Calculations on an In atom (neighbours O at 2.14, 2.16, 2.20, 2.25 and 2.45 Å; H at 1.80 Å; nearest metal Ga at 3.10 Å; 1.8 Å from the defect) at an O vacancy holding one H (charge -1; as H on metal; the missing O was bonded to 2 In and 1 Zn; nearest metals In at 2.0 Å, In at 2.1 Å, Zn at 2.7 Å, Zn at 3.5 Å and In at 3.6 Å) in reduced-density amorphous InGaZnO₄ (ρ = 5.53 g cm⁻³) with DFT (r2SCAN) (remark: not checked against measurements; a learned potential made the glass; it may ionize in a larger cell; metals trap two of the electrons, and in HSE06 such forms are almost never as stable as charge +1; without the cell's charged background, about 0.2 eV higher per unit of positive charge; with the core hole its sign may differ) yield an initial-state In 1s binding-energy shift (relative to its element's mean in the defect-free film) of 0.35 eV and an initial-state In 1s binding-energy shift (relative to the same atom without the defect) of 0.55 eV.